First-principles data

Crystal	Space group	Theory	C33 [GPa]	C44 [GPa]	ν_VRH	Calculated Vickers hardness (empirical relation) [GPa]	Isotropic aggregate VP [km s⁻¹]	Transverse wave speed cT in a polycrystalline solid [km s⁻¹]
B2PSb	I-42d	PBEsol	252.3	141.9	0.161	17.89	7.625	4.845